Simulation summary

Q: What does DFT (PBEsol) give for Mg4SeTe3 (Pm)?
A: The formation energy is -0.91 eV per atom.

Task: estimate the r2SCAN meta-GGA result for hexagonal intermetallic Ag3Bi (P-6m2, No. 187) (remark: doubtful: it includes the strain energy of another functional's geometry).
Answer: formation energy 0.24 eV per atom

Task: estimate the RPBE result for rhombohedral hafnium zirconium oxide (Hf2Zr3O10) (R-3m, No. 166).
Answer: formation energy -3.24 eV per atom

Q: What does DFT (PBE) give for orthorhombic intermetallic ZrHf2Nb (Pmm2, No. 25)?
A: The formation energy is 0.12 eV per atom.